Calculated properties

- elpasolite Cs₂NaLaBr₆ (Fm-3m): r2SCAN meta-GGA ε_elec from r2SCAN 2.91
- RbICl₂ (R-3m): r2SCAN meta-GGA ε_elec from r2SCAN 3.32
- BePO₂F₃ (Ima2): r2SCAN meta-GGA ε_elec from r2SCAN 1.86
- NaBa₂IO₆ (Fm-3m): r2SCAN meta-GGA ε_elec from r2SCAN 3.41
- RbKBi₂O₄ (C2): r2SCAN meta-GGA ε_elec from r2SCAN 3.81
- hexagonal LaCl₃: r2SCAN meta-GGA ε_elec from r2SCAN 3.55; vs experimental value: electronic permittivity 3.71 (hexagonal, single crystal, in the basal plane, IR reststrahlen reflection fit)
- SnWO₄ (C2): r2SCAN meta-GGA ε_elec from r2SCAN 5.14
- KScP₂O₇ (P312): r2SCAN meta-GGA ε_elec from r2SCAN 2.73
- LiBaAlF₆ (F-43m): r2SCAN meta-GGA ε_elec from r2SCAN 2.11
- rocksalt BaO: r2SCAN meta-GGA ε_elec from r2SCAN 3.88; vs experimental value: electronic permittivity 3.9 (square of refractive index)
- Cs₂PbBr₄ (I4/mmm): r2SCAN meta-GGA ε_elec from r2SCAN 3.42
- Bi₂CdS₄ (C2/m): r2SCAN meta-GGA ε_elec from r2SCAN 10.26
- Li₃LuO₃ (Pm-3m): r2SCAN meta-GGA ε_elec from r2SCAN 3.30
- Rb₂MgH₄ (Pnma): r2SCAN meta-GGA ε_elec from r2SCAN 2.68
- ordered Mg₀.₂₅Cd₀.₇₅Se (I-42m): r2SCAN meta-GGA ε_elec from r2SCAN 5.75
- LuMoO₄(OH) (P-1): r2SCAN meta-GGA ε_elec from r2SCAN 3.87